We ran DFT (PBEsol) on NbOI2-type TaOBrI monolayer, Br/I bridge-ordered, metals dimerized across Br (optimized from a polar starting geometry) (remark: the same calculation in r2SCAN+rVV10 missed its lab check; it has no polar well) and found that its ferroelectric displacement of the metal cations along the M–O chain axis is 0.000 Å.